Calculated properties

DFT (r2SCAN) gives Al$_{\mathrm{Ni}}$ in NiSi (#62) a relaxation volume in a 192-site supercell of 7.7 Å³, a minimum interatomic distance between the defect atom and Si of 2.42 Å, a Δr(Al), displacement of the defect atom from the site centre of 0.10 Å and a Q$_{Bader}$(Al), defect atom of 2.12 e.
hybrid DFT (HSE06) predicts that Sb$_{\mathrm{Al}}$ in alpha-Al$_2$O$_3$ (#167) (in its lowest form at each charge) (remark: not checked against measurements) has a relaxation volume of the defect with charge -1, electron chemical potential at the VBM of 18.2 Å³ and a relaxation volume at charge -1, Fermi level at the bottom of the conduction band of 10.0 Å³.
DFT (r2SCAN) predicts that the Bi$_{\mathrm{Si}}$–V$_{\mathrm{Si}}$ pair in 4H-SiC (in the lowest form on its migration path) (remark: a rival form or path lies close; not checked against measurements) has a relaxation volume of the defect with charge -2, electron chemical potential at the VBM of 6.3 Å³ and a relaxation volume at charge -2, Fermi level at the bottom of the conduction band of 5.5 Å³.
DFT (r2SCAN) gives Br$_{\mathrm{i}}$ in W (#229) (most stable site, Br next to 5 W, host W displaced off the lattice sites) (remark: rough, from a coarse k-mesh) a relaxation volume of 25.0 Å³.